Calculated properties

r²SCAN+rVV10 run on C15H17N5S2 [#2] finished: electron effective mass = 10.00 m_e
r²SCAN+rVV10 run on CoTh6Cl15 [#229] finished: electron effective mass = 2.10 m_e
DFT (r2SCAN) run on Li2ScAlS4 [Imma] finished: electron effective mass = 0.81 m_e
r²SCAN+U run on LaCoTeO6 [#149] finished: electron effective mass = 4.10 m_e
DFT (r2SCAN) run on Ba2TiSi2O8 [#100] finished: electron effective mass = 4.40 m_e
r²SCAN+U run on ScMoF6 [#225] finished: electron effective mass = 1.80 m_e
r²SCAN+U run on LaV(PO4)2 [#12] finished: electron effective mass = 4.80 m_e
r²SCAN+rVV10 run on Sr6N2Te3 [#139] finished: electron effective mass = 0.90 m_e
DFT (r2SCAN) run on KMn(CN)3 [P21/c] finished: electron effective mass = 2.00 m_e
DFT (r2SCAN) run on Na4CuTeO6 [#15] finished: electron effective mass = 8.00 m_e
DFT (r2SCAN) run on Ba3NbF10 [#63] finished: electron effective mass = 10.00 m_e
r²SCAN+U run on Zn3Mn9O16 [#115] finished: electron effective mass = 1.40 m_e